| Compound | System | Functional | Remark | Result |
|---|---|---|---|---|
| bare monoclinic HfO2(-111) | surface O atom (bonded to 2 Hf, and to W of the adsorbate; 0.2 Å above the adsorbate-free surface's top heavy atom) beside the adsorbed product of the step WF6 → WF5* + F*, coverage 0.76 per nm² | PBEsol ΔSCF on r2SCAN+rVV10 geometries | its lab check passed, but had no case like this; the product may have lower forms | BE(O 1s) relative to E_vac of the surface prior to adsorption (single-line experimental calibration) 536.37 eV; ΔBE(O 1s) vs. the substrate peak 0.72 eV |
| OH-terminated α-cristobalite SiO2(101) bearing 4.9 single Si–OH groups per square nanometer | surface O atom (bonded to Si, and to Sb of the adsorbate; 0.3 Å below the adsorbate-free surface's top heavy atom) beside the adsorbed product of the step O-Sb(OEt)2* + H → O-Sb(OEt)* + EtOH (earlier: Sb(OEt)3 binds at O-H and loses OEt as EtOH), θ = 0.61 nm⁻² | HSE06 ΔSCF on r2SCAN+rVV10 geometries | its lab check passed, but had no case like this; the product may have lower forms; less sure, as electrons probably drifted into a level that the hole pulls down | BE(O 1s) relative to E_vac of the surface prior to adsorption (single-line experimental calibration) 536.86 eV; ΔBE(O 1s) vs. the substrate peak -1.09 eV |
| hydroxylated anatase TiO2(001) slab with 4.7 terminally bound OH per nm² of surface | surface O atom (bonded to H and Ti, and to Zr of the adsorbate; donating an H bond to O; 0.1 Å below the adsorbate-free surface's top heavy atom) beside reacted Zr(NMe2)4 (turned into C8H26N4Zr (with H2 from the slab, on O)), θ = 0.78 nm⁻² | HSE06 ΔSCF on r2SCAN+rVV10 geometries | its lab check passed, but had no case like this; the real surface's full reconstruction is left out; other products may be lower | BE(O 1s) relative to E_vac of the surface prior to adsorption (single-line experimental calibration) 537.06 eV; ΔBE(O 1s) vs. the substrate peak 1.30 eV |
| amorphous Al2O3 with 7.2 OH per nm² | O atom (bonded to C and Hf; O-C 1.43 Å, O-Hf 1.97 Å; one of 2 alike) of intact adsorbed Hf(OtBu)4, coverage 0.45 per nm² | PBEsol ΔSCF on r2SCAN+rVV10 geometries | its lab check passed, but had no case like this; one small patch, and a learned potential made the glass; the surface is metastable, as it has a lower form; partly dissociated, with a bond stretched by over 18%; a bond of the surface opens | BE(O 1s) relative to E_vac of the surface prior to adsorption (single-line experimental calibration) 535.54 eV; ΔBE(O 1s) vs. the substrate peak -0.51 eV |
| clean m-ZrO2(-111) | O atom (bonded to C, and to Zr of the surface; O-C 1.27 Å, O-surface Zr 2.22 Å) of intact adsorbed dicobalt hexacarbonyl tert-butylacetylene, θ = 0.75 nm⁻² | HSE06 ΔSCF on r2SCAN+rVV10 geometries | its lab check passed, but had no case like this; at best metastable, as a reacted form is lower | BE(O 1s) relative to E_vac of the surface prior to adsorption (single-line experimental calibration) 536.21 eV; ΔBE(O 1s) vs. the substrate peak 1.03 eV |
| bare, unpassivated (110) GaAs | O atom (bonded to C and Si; one of 2 alike) of intact adsorbed Si(OEt)4, θ = 0.74 nm⁻² | PBEsol ΔSCF on r2SCAN+rVV10 geometries | its lab check passed, but had no case like this | BE(O 1s) relative to E_vac of the surface prior to adsorption (single-line experimental calibration) 537.86 eV |
| hydroxylated wurtzite ZnO(0001) surface with 5.6 OH per nm² in bridge sites | surface O atom (bonded to H and 2 Zn; accepting an H bond from O; 0.2 Å above the adsorbate-free surface's top heavy atom) beside intact adsorbed SiF4, θ = 0.92 nm⁻² | PBEsol ΔSCF on r2SCAN+rVV10 geometries | its lab check passed, but had no case like this; the slab has an unscreened polarization field; the slab's own field lowers the top's lines by roughly 0.2 eV against the substrate's; a bond of the surface opens | BE(O 1s) relative to E_vac of the surface prior to adsorption (single-line experimental calibration) 534.74 eV; ΔBE(O 1s) vs. the substrate peak 1.22 eV |
| hydroxylated β-Ga2O3(010) surface with 5.8 terminal and 5.8 bridging OH groups per nm² | surface O atom (bonded to 2 Ga, and to Ga of the adsorbate; 1.8 Å below the adsorbate-free surface's top heavy atom) beside the adsorbed product of the step O-GaEt2* + H2O → O-GaEt(OH)* + C2H6 (earlier: GaEt3 binds at O-H and loses Et as C2H6), θ = 0.73 nm⁻² | r2SCAN ΔSCF on r2SCAN+rVV10 geometries | its lab check passed, but had no case like this; the product may have lower forms | BE(O 1s) relative to E_vac of the surface prior to adsorption (single-line experimental calibration) 536.05 eV; ΔBE(O 1s) vs. the substrate peak 0.31 eV; initial-state O 1s chemical shift referenced to the substrate signal 0.16 eV; final-state contribution to the O 1s core-level shift relative to the substrate peak 0.15 eV |